Computed values

Zn5Ir4 (110) (space group I4/mmm, no. 139), 11.2 Å film by PBEsol => density of states within about 0.2 eV of the Fermi energy 0.788 states/eV per atom
Au2Pd (10-11) (space group R-3m, no. 166), 6.1 Å film by SG4 => density of states within about 0.2 eV of the Fermi energy 0.585 states/eV per atom
Zn3Hf2 (001) (space group Cmcm, no. 63), 6.3 Å film by HISS => density of states within about 0.2 eV of the Fermi energy 0.705 states/eV per atom
Ag3SeF2 (010) (space group Immm, no. 71), 10.3 Å film by r2SCAN => density of states within about 0.2 eV of the Fermi energy 0.243 states/eV per atom
RhNaF6 (001) (space group Fm-3m, no. 225), 4.2 Å film by LDA => density of states within about 0.2 eV of the Fermi energy 0.931 states/eV per atom, spin polarization around the Fermi energy -99.89 %, largest atomic spin magnetic moment 1.111 μB
Zn2AuTi, (110) surface slab, about 9 Å thick, with Ag for the outermost Zn by HSEsol => density of states within about 0.2 eV of the Fermi energy 0.306 states/eV per atom, spin polarization around the Fermi energy -24.45 %, largest atomic spin magnetic moment 1.080 μB
PdErAsP (100) (space group P4/nmm, no. 129), 5.8 Å film by PBEsol => density of states within about 0.2 eV of the Fermi energy 1.918 states/eV per atom, spin polarization around the Fermi energy -73.14 %, largest atomic spin magnetic moment 2.540 μB
AlY3 (space group Pm-3m, no. 221) by HSE06 => density of states within about 0.2 eV of the Fermi energy 0.988 states/eV per atom, ⟨vF⟩ 3.803 10⁵ m/s
Ba2Sr3Ca4 (space group C2/m), (100) surface, 8.3 Å film by HISS+SOC => density of states within about 0.2 eV of the Fermi energy 1.182 states/eV per atom
AlRh4 (110) (space group I4/m, no. 87), 4.2 Å film by HSE06 => density of states within about 0.2 eV of the Fermi energy 0.615 states/eV per atom
Ir5W4Mg (110) (space group P4/mmm, no. 123), 5.9 Å film by vdW-DF2 (remark: doubtful) => density of states within about 0.2 eV of the Fermi energy 0.856 states/eV per atom
Zr2HfC3 (110) (space group I4/mmm, no. 139), 9.3 Å film by HSE06 => density of states within about 0.2 eV of the Fermi energy 0.111 states/eV per atom